- Ca3Cu2Al7 (space group R-3m), r2SCAN structure: PBEsol average carrier speed at the Fermi level 6.79 ×10⁵ m/s
- breakdown of CCCHCCC already adsorbed on molybdenum (321) into CHCCC* and C2*: r2SCAN+rVV10//rev-vdW-DF2 (remark: not checked against measurements) ΔE$_r$ (each adsorbed species calculated separately) -0.70 eV
- monoclinic P21/c Hf$_{0.5}$Zr$_{0.5}$O$_2$ with 6.25% cation-site Sc doping and 1.56% of O sites vacant for charge compensation, film constrained in plane to the (001) net of the polar phase, biaxially strained by -2%, own lowest-energy orientation, alloy modeled by one Hf$_{15}$Zr$_{15}$Sc$_2$O$_{63}$ SQS: r²SCAN (remark: not checked against measurements) mean static k value at fixed strain 17.7, out-of-plane static permittivity at fixed strain, long axis along the film normal and twofold axis in plane 15.5, average high-frequency dielectric constant ε$_∞$ 4.69, lowest principal low-frequency permittivity at constant strain, electronic plus ionic 15.1, intermediate principal static κ at fixed strain 18.7, largest principal static dielectric constant at fixed strain 19.2
- MFM capacitor at V = 0 (film: Pca21 Hf$_{0.5}$Zr$_{0.5}$O$_2$ (001), both electrodes: W (110)), film thickness 8 cation layers, ordered cations, bcc W constrained to the film's in-plane lattice, abrupt junctions, one domain, P vs. cubic fluorite, N inserted at the top interface at 1/2 per cation of the last plane: PBEsol on r2SCAN+rVV10 geometries (remark: not checked against measurements) shift in the average of the top and bottom electron barriers on switching the polarization from down to up -0.11 eV, energy of the up-polarized state relative to the down-polarized state -0.01 J/m2
- unsupported (011) nanosheet comprising 4 cationic layers of orthorhombic Pca21-HfO$_2$, bare slab, polar direction along c: one-shot HSE06 on r2SCAN+rVV10 orbitals and geometries (remark: not checked against measurements; includes the effect of the field from its faces' net charge; it may have no barrier to the lower form; only metastable) slab energy in excess of the bulk crystal divided by the total area of both surfaces 1.718 J/m2, energy with respect to the bulk monoclinic (P21/c) phase 1067.7 meV per cation
- cubic In$_4$AsP$_3$ (space group No. 215), substitutional chlorine on the phosphorus site, ordered alloy: DD-RSH-CAM shortest Cl–In bond length, q = 0 2.56 Å, off-center displacement of Cl (charge state 0) 1.07 Å
- SnO2 (P42/mnm) with Ce on 4.17% of the Sn sites (1.1×10²¹ cm⁻³), periodic array of neutral dopants, at the undoped r2SCAN lattice, no spin-orbit coupling: TASK on r2SCAN geometries (remark: not checked against measurements) conduction band velocity renormalization v/v$_{undoped}$ at the nominal Fermi level for one electron per dopant (corrected for Brillouin-zone folding) 0.89, unfolded CB spectral weight at E$_F$ assuming 1 e⁻ per dopant 78 %, Ce contribution to the conduction band at the energy reached by filling it with one electron per dopant 7.4 %, projection of the pristine host conduction band onto the atom the dopant replaces, at the Fermi energy assuming one electron per dopant 2.3 %
- amorphous InGaZnO_x (In/Ga/Zn molar ratio 2/1/1), O atom (bonded to 2 In and 1 Ga; 3.30 Å from the defect) at an O vacancy (charge 0; the missing O was bonded to 3 In and 1 Zn; nearest metals In at 1.8 Å, In at 2.0 Å, Zn at 2.1 Å, In at 2.6 Å and Ga at 3.3 Å): r²SCAN (remark: not checked against measurements; a learned potential made the glass; with the core hole its sign may differ) initial-state O 1s binding energy relative to the average for oxygen in the defect-free film 0.00 eV, O 1s BE shift (initial state only, same atom, defective minus pristine) -0.10 eV